## Sr3AlWN5 (#1)
r²SCAN results
density: 5.54 g/cm³
energy above competing phases: 122 meV/atom
cohesive energy: 5.24 eV/atom

## Ca2CoPd2Si (C2/m)
GGA-PBEsol results
density: 6.29 g/cm³
energy above competing phases: 100 meV/atom
states at Fermi level: 0.47 per eV per atom

## Mn2GaN (#194)
r²SCAN results
density: 6.71 g/cm³
energy above competing phases: 35 meV/atom
cohesive energy: 3.94 eV/atom
states at Fermi level: 0.43 per eV per atom

## Sc4Mn2CH (#227)
r²SCAN results
density: 3.90 g/cm³
energy above competing phases: 202 meV/atom
cohesive energy: 4.27 eV/atom
states at Fermi level: 0.58 per eV per atom

## Ni3SnO5 (#14)
r2SCAN+U+rVV10 results
density: 6.77 g/cm³
energy above competing phases: 40 meV/atom

## Ba3MgO4 (#129)
r2SCAN+rVV10 results
density: 5.77 g/cm³
energy above competing phases: 18 meV/atom
cohesive energy: 5.35 eV/atom

## BaPdAl2O5 (#5)
r²SCAN results
density: 4.79 g/cm³
energy above competing phases: 74 meV/atom
cohesive energy: 5.70 eV/atom

## InNbF8 (#123)
r2SCAN+rVV10 results
density: 4.65 g/cm³
energy above competing phases: 187 meV/atom
cohesive energy: 4.62 eV/atom

## CoNi2P2 (R-3m)
r2SCAN+rVV10 results
density: 6.57 g/cm³
cohesive energy: 4.79 eV/atom
states at Fermi level: 0.593 per eV per atom

## Li8RhS6 (#148)
r²SCAN results
density: 2.53 g/cm³
energy above competing phases: 140 meV/atom
cohesive energy: 3.57 eV/atom
states at Fermi level: 0.28 per eV per atom

## W9C (#1)
r²SCAN results
density: 18.59 g/cm³
energy above competing phases: 63 meV/atom
cohesive energy: 7.91 eV/atom
states at Fermi level: 0.33 per eV per atom

## V9InSn2 (Cmcm)
GGA-PBEsol results
density: 7.53 g/cm³
energy above competing phases: 32 meV/atom
states at Fermi level: 1.05 per eV per atom

## La2YCuO5 (#11)
r²SCAN results
density: 5.79 g/cm³
energy above competing phases: 50 meV/atom
cohesive energy: 6.51 eV/atom

## CuCoO2 delafossite
r²SCAN results
density: 6.55 g/cm³
energy above competing phases: -53 meV/atom
cohesive energy: 4.66 eV/atom

## YBiIn2O6 (#11)
r2SCAN+rVV10 results
density: 7.85 g/cm³
energy above competing phases: 39 meV/atom
cohesive energy: 5.17 eV/atom

## Ni3SnN (#221)
r²SCAN results
density: 8.87 g/cm³
energy above competing phases: 103 meV/atom
cohesive energy: 4.41 eV/atom
states at Fermi level: 0.73 per eV per atom